{"compound": "tetragonal LiAuSb", "space_group": "P4/nmm", "method": "r²SCAN", "mean density of states in a window of roughly ±0.4 eV centred on E_F [states/eV per atom]": 0.461, "relative energy E_rel (reference: F-43m ordering) [meV per atom]": 122.9}